Simulation summary

amorphous In-Ga-Zn oxide (In:Ga:Zn = 1:4:1), O atom (bonded to 3 Ga; 3.48 Å from the defect) at an O vacancy holding two H (charge +2; as one H on metal and a hydroxyl; the missing O was bonded to 2 Ga and 1 Zn; nearest metals Ga at 1.9 Å, Ga at 2.2 Å, Zn at 2.6 Å, Ga at 3.0 Å and Ga at 3.6 Å)
functional: r2SCAN
remark: not checked against measurements; a learned potential made the glass; without the cell's charged background, about 0.2 eV higher per unit of positive charge; with the core hole its sign may differ
O 1s XPS binding energy shift (initial-state approximation) referenced to the mean of all O sites in the defect-free film: 0.70 eV
O 1s binding energy shift in the initial-state approximation, relative to the same atom without the defect: 0.10 eV

amorphous In-Ga-Zn oxide (In:Ga:Zn = 2:3:1), O atom (of those within 4 Å) whose 1s level changes most at an O vacancy (charge 0)
functional: r²SCAN with half a core hole
remark: such values missed their lab check; a learned potential made the glass; some sites may ionize in a larger cell; some sites include a lasting rearrangement of the glass
O K-edge onset shift relative to the same atom without the defect, averaged over 32 sites: -0.36 eV
defect-induced shift of the O K-edge XAS onset for the same atom (lowest of 32 sites): -1.27 eV
shift in the O K-edge onset energy relative to the same atom in the defect-free structure, highest value among 32 sites: 0.47 eV
O K-edge NEXAFS onset shift scatter (1σ, N = 32 sites): 0.43 eV
O K-edge onset shift relative to the same atom without the defect, averaged over the 6 sites bonded to 2 In and 1 Ga: -0.54 eV
shift of the O K-edge absorption onset relative to the same atom without the defect, mean over the 3 sites bonded to 2 In, 1 Ga and 1 Zn: 0.17 eV

MFM capacitor at V = 0 (film: Pca21 Hf$_{0.5}$Zr$_{0.5}$O$_2$ (001), both electrodes: W (110)), 8 cation planes thick, ordered alloy, bcc W strained to fit the film, abrupt single-domain model, polarization counted from cubic fluorite, with 1/2 O added and 1/2 H added for each outermost cation at its top interface
functional: LDA on r²SCAN+rVV10 geometries
remark: not checked against measurements
difference in average electron barrier height of the two interfaces (polarization up minus down): -0.17 eV

3C-SiC (F-43m) containing 1.5×10²¹ cm⁻³ of substitutional O_C (3.12% of the C sublattice), neutral dopants in a periodic supercell, lattice constants fixed at the undoped r2SCAN values, 3m site symmetry, without SOC
functional: TASK on r²SCAN geometries
remark: the same calculation in HSE06 missed its lab check; another form is close in energy, and other methods may prefer it
calculated doping-induced change in the separation of the host-like conduction and valence band edges: -0.034 eV